{"compound": "tetragonal Re2TcO7", "space_group": "I-4m2, no. 119", "method": "DFT-r2SCAN", "calculated band gap [eV]": 0.00}
{"compound": "orthorhombic MgMn2Rh2P4", "space_group": "Cmcm, no. 63", "method": "r2SCAN+rVV10", "calculated band gap [eV]": 0.00}
{"compound": "monoclinic YMnFeO4", "space_group": "P2/m, no. 10", "method": "DFT-r2SCAN", "calculated band gap [eV]": 0.46}
{"compound": "Re(NH3)2O(OH)2·2H2O", "space_group": "C2/m", "method": "r2SCAN+rVV10", "calculated band gap [eV]": 0.00}